Calculated properties

Compound & Space group & Method & Remark & Result \\
\hline
AlMoNbW & #99 & GGA-PBEsol & - & room-temperature resistivity 65.1 μΩ-cm \\
ScAlO3 & P21/m & AM05 & doubtful & hole eff. mass (directional harmonic avg.) 2.244 m₀ \\